HSE06 ΔSCF on r²SCAN+rVV10 geometries gives a C atom (bonded to 3 H and N; C-N 1.49 Å) of intact adsorbed Zr(NEtMe)4 on clean β-Si3N4(0001) surface (coverage 0.67 per nm²) (remark: not checked against measurements; the surface is metastable, as it has a lower form; partly dissociated, with a bond stretched by over 18%) a core-level C 1s binding-energy shift (relative to C bonded to 3 H and N in gaseous Zr(NEtMe)4, a mean over 4 such atoms) of -0.33 eV.

r²SCAN ΔSCF on r²SCAN+rVV10 geometries gives a C atom (in C2H3O2, which has no bond to the surface; bonded to 3 H and C) of reacted acetic acid (split into C2H3O2 (with no bond to the surface) and H (on N)) on GaN(0001), with NH2 on three in four of the top Ga atoms and NH3 on the rest (coverage 0.95 per nm²) (remark: not checked against measurements; the slab has an unscreened polarization field; other products may be lower) a core-level C 1s binding-energy shift (relative to C bonded to 3 H and C in gaseous AcOH) of -2.71 eV, an initial-state part of the C 1s shift (relative to C bonded to 3 H and C in gaseous AcOH) of -1.58 eV and a final-state (screening) part of the C 1s shift (relative to C bonded to 3 H and C in gaseous AcOH) of -1.13 eV.

RPBE ΔSCF on r²SCAN+rVV10 geometries gives a C atom (bonded to H and 2 C; one of 5 alike) of intact adsorbed aniline on clean (111) surface of copper (coverage 1.14 per nm²) (remark: not checked against measurements) a core-level C 1s binding-energy shift (relative to C bonded to H and 2 C in gaseous aniline, a mean over 5 such atoms, after adding the adsorbate-free surface's work function) of -0.66 eV.

r²SCAN ΔSCF on r²SCAN+rVV10 geometries predicts that a C atom (in C3H9Si; bonded to 3 H and Si; one of 3 alike) of the adsorbed product of the step O-H* + SiMe3(NMe2) → O-SiMe3* + HNMe2 on hydroxylated α-quartz SiO2(0001) (9.7 geminal OH/nm²) (coverage 0.70 per nm²) (remark: not checked against measurements; the product may have lower forms) has a core-level C 1s binding-energy shift (relative to C bonded to 3 H and Si in gaseous SiMe3(NMe2)) of -0.04 eV.

PBEsol ΔSCF on r²SCAN+rVV10 geometries predicts that a C atom (in C4H10Ga; bonded to 3 H and C; one of 2 alike) of the adsorbed product of the step O-H* + GaEt3 → O-GaEt2* + C2H6 on hydroxylated α-Al2O3(0001) surface with 15.3 bridging OH groups per nm² (coverage 0.73 per nm²) (remark: not checked against measurements; the product may have lower forms) has a core-level C 1s binding-energy shift (relative to C bonded to 3 H and C in gaseous GaEt3) of -1.24 eV.

HSE06 ΔSCF on r²SCAN+rVV10 geometries predicts that a C atom (in C9H17N2Zr; bonded to 3 H and N; C-N 1.47 Å; one of 2 alike) of the adsorbed product of the step O-H* + ZrCp(NMe2)3 → O-Zr(C5H5)(NMe2)2* + HNMe2 on hydroxylated m-ZrO2(001) slab with 7.5 bridge-bonded OH per nm² of surface (coverage 0.93 per nm²) (remark: not checked against measurements; the product may have lower forms) has a core-level C 1s binding-energy shift (relative to C bonded to 3 H and N in gaseous ZrCp(NMe2)3) of -0.37 eV.

PBEsol ΔSCF on r²SCAN+rVV10 geometries gives a C atom (in C14H17Ru; bonded to 2 H and C, and to 2 Ru of the surface) of the adsorbed product of the step Ru(EtCp)2 → C14H17Ru* + H* (Ru(EtCp)2 dissociates at a C-H bond of an ethyl's CH3) on clean (0001) surface of ruthenium (coverage 0.99 per nm²) (remark: not checked against measurements; the product may have lower forms) a core-level C 1s binding-energy shift (relative to C bonded to H, 2 C and Ru in gaseous Ru(EtCp)2, the lower in binding energy of 2 such, after adding the adsorbate-free surface's work function) of -0.34 eV.

PBEsol ΔSCF on r²SCAN+rVV10 geometries gives a C atom (bonded to 2 H, O and C) of intact adsorbed EtOH on bare 4H-SiC(11-20) (coverage 0.93 per nm²) (remark: not checked against measurements; at best metastable, as a reacted form is lower; less sure, as electrons probably drifted into a level that the hole pulls down) a core-level C 1s binding-energy shift (relative to C bonded to 2 H, O and C in gaseous EtOH) of -0.19 eV.

r²SCAN ΔSCF on r²SCAN+rVV10 geometries gives a C atom (in C5H5Co; bonded to H, 2 C and Co; one of 5 alike) of the adsorbed product of the step CoCp2 → Co(C5H5)* + C5H5* on clean (110) surface of molybdenum (coverage 0.89 per nm²) (remark: not checked against measurements; the product may have lower forms) a core-level C 1s binding-energy shift (relative to C bonded to 4 H in gaseous CH4, after adding the adsorbate-free surface's work function) of -1.64 eV, an initial-state part of the C 1s shift (relative to C bonded to 4 H in gaseous CH4, after adding the adsorbate-free surface's work function) of 2.12 eV and a final-state (screening) part of the C 1s shift (relative to C bonded to 4 H in gaseous CH4, after adding the adsorbate-free surface's work function) of -3.76 eV.

HSE06 ΔSCF on r²SCAN+rVV10 geometries predicts that a C atom (in C4H10Al; bonded to 2 H, C and Al, and to Ga of the surface) of reacted AlEt3 (split into C4H10Al (on Ga and O) and C2H5 (on Ga)) on clean β-Ga2O3(010) surface (coverage 0.73 per nm²) (remark: not checked against measurements; the surface is metastable, as it has a lower form; other products may be lower) has a core-level C 1s binding-energy shift (relative to C bonded to 2 H, C and Al in gaseous AlEt3) of 1.25 eV.

PBEsol ΔSCF on r²SCAN+rVV10 geometries predicts that a C atom (bonded to H, O and 2 C) of intact adsorbed AlMe2(OiPr) on clean m-HfO2(001) (coverage 0.95 per nm²) (remark: not checked against measurements; the surface is metastable, as it has a lower form; at best metastable, as a reacted form is lower; a bond of the surface opens) has a core-level C 1s binding-energy shift (relative to C bonded to H, O and 2 C in gaseous AlMe2(OiPr)) of 0.17 eV.

HSE06 ΔSCF on r²SCAN+rVV10 geometries gives a C atom (bonded to 3 H and N; one of 8 alike) of intact adsorbed Sn(NMe2)4 on clean Ge(100)-p(2×2) with buckled dimers (coverage 0.78 per nm²) (remark: not checked against measurements; at best metastable, as a reacted form is lower; less sure, as electrons probably drifted into a level that the hole pulls down) a core-level C 1s binding-energy shift (relative to C bonded to 3 H and N in gaseous Sn(NMe2)4) of 0.14 eV.

HSE06 ΔSCF on r²SCAN+rVV10 geometries predicts that a C atom (in C2H5O; bonded to 3 H and C) of the adsorbed product of the step OH* + EtOH → OEt* + H2O on hydroxylated anatase TiO2(001) surface (4.7 terminal OH/nm²) (coverage 0.78 per nm²) (remark: not checked against measurements; the real surface's full reconstruction is left out; the product may have lower forms) has a core-level C 1s binding-energy shift (relative to C bonded to 3 H and C in gaseous EtOH) of -0.65 eV.

HSE06 ΔSCF on r²SCAN geometries predicts that Ge on C's site next to interstitial C in C (Fd-3m) (charge -2, atom: C with 3 C at 1.32 to 1.38 Å, part of the defect) (remark: such values missed their lab check; one k-point can split like atoms by about 0.3 eV) has a core-level C 1s binding-energy shift (relative to the perfect crystal) of -7.65 eV.

PBEsol ΔSCF on HSE06 geometries predicts that a C atom (bonded to 3 Si at 1.78 to 1.80 Å; 3.3 Å from the defect's centre; 1.2 Å into the 4H-SiC from the interface) at interstitial C (charge 0; 1.1 Å into the amorphous SiO2 from the interface) in a stack of SiO2 on (1-100) 4H-SiC (remark: atoms' shifts narrowly missed their lab check; one small model of the interface) has a core-level C 1s binding-energy shift (relative to the same atom without the defect) of -3.03 eV, an initial-state part of the C 1s shift (relative to the same atom without the defect) of -2.60 eV and a final-state (screening) part of the C 1s shift (relative to the same atom without the defect) of -0.43 eV.

r²SCAN ΔSCF on r²SCAN+rVV10 geometries gives a C atom (in C2H5; bonded to 2 H and C, and to Al of the surface) of reacted GaEt3 (split into C4H10Ga (on Al and N) and C2H5 (on Al)) on pristine AlN (10-10) facet (coverage 1.08 per nm²) (remark: not checked against measurements; other products may be lower) a core-level C 1s binding-energy shift (relative to C bonded to 2 H, C and Ga in gaseous GaEt3) of -1.77 eV, an initial-state part of the C 1s shift (relative to C bonded to 2 H, C and Ga in gaseous GaEt3) of -0.79 eV and a final-state (screening) part of the C 1s shift (relative to C bonded to 2 H, C and Ga in gaseous GaEt3) of -0.98 eV.

PBEsol ΔSCF on r²SCAN+rVV10 geometries gives a C atom (bonded to 3 H and Si; one of 3 alike) of intact adsorbed SiMe3(NMe2) on bare Pt(111) (coverage 0.94 per nm²) (remark: not checked against measurements) a core-level C 1s binding-energy shift (relative to C bonded to 3 H and Si in gaseous SiMe3(NMe2), after adding the adsorbate-free surface's work function) of -0.30 eV.

PBEsol ΔSCF on r²SCAN+rVV10 geometries predicts that a C atom (bonded to 2 H and 2 C; one of 2 alike) of intact adsorbed (benzene)(1,3-cyclohexadiene)ruthenium on bare RuAl(110) (coverage 1.00 per nm²) (remark: not checked against measurements; partly dissociated, with a bond stretched by over 18%; at best metastable, as a reacted form is lower) has a core-level C 1s binding-energy shift (relative to C bonded to 2 H and 2 C in gaseous Ru(C6H6)(chd), after adding the adsorbate-free surface's work function) of -0.59 eV.

r²SCAN ΔSCF on r²SCAN+rVV10 geometries gives a C atom (bonded to 3 H and N; one of 6 alike) of intact adsorbed SiH(NMe2)3 on bare W(110) (coverage 0.88 per nm²) (remark: not checked against measurements; at best metastable, as a reacted form is lower) a core-level C 1s binding-energy shift (relative to C bonded to 3 H and N in gaseous SiH(NMe2)3, after adding the adsorbate-free surface's work function) of -0.57 eV, an initial-state part of the C 1s shift (relative to C bonded to 3 H and N in gaseous SiH(NMe2)3, after adding the adsorbate-free surface's work function) of 1.84 eV and a final-state (screening) part of the C 1s shift (relative to C bonded to 3 H and N in gaseous SiH(NMe2)3, after adding the adsorbate-free surface's work function) of -2.41 eV.

r²SCAN ΔSCF on r²SCAN+rVV10 geometries gives a C atom (bonded to 3 H and N) of intact adsorbed MeNH2 on bare NiSi(010), in the setting Pnma, whose b is the shortest axis (coverage 0.89 per nm²) (remark: not checked against measurements; the thin slab distorts; the surface is metastable, as it has a lower form) a core-level C 1s binding-energy shift (relative to C bonded to 3 H and N in gaseous MeNH2, after adding the adsorbate-free surface's work function) of -0.13 eV, an initial-state part of the C 1s shift (relative to C bonded to 3 H and N in gaseous MeNH2, after adding the adsorbate-free surface's work function) of 2.22 eV and a final-state (screening) part of the C 1s shift (relative to C bonded to 3 H and N in gaseous MeNH2, after adding the adsorbate-free surface's work function) of -2.35 eV.

PBEsol ΔSCF on r²SCAN+rVV10 geometries gives a C atom (in C5H2F6O2; bonded to 3 F and C; one of 2 alike) of reacted hexafluoroacetylacetone (enol) (inserted into a surface Si-Si bond) on Si(100)-(2×1), with one OH and one H on each dimer, and every OH on the same side of the row (coverage 0.85 per nm²) (remark: not checked against measurements; the surface is metastable, as it has a lower form; other products may be lower; less sure, as electrons probably drifted into a level that the hole pulls down) a core-level C 1s binding-energy shift (relative to C bonded to 3 F and C in gaseous Hhfac, a mean over 2 such atoms) of -2.59 eV.

RPBE ΔSCF on r²SCAN+rVV10 geometries gives a C atom (bonded to 3 H and Al; one of 2 alike) of intact adsorbed AlHMe2 on bare TiN(100) (coverage 0.86 per nm²) (remark: not checked against measurements; the hole is probably overscreened in this small cell) a core-level C 1s binding-energy shift (relative to C bonded to 3 H and Al in gaseous AlHMe2, after adding the adsorbate-free surface's work function) of -2.44 eV.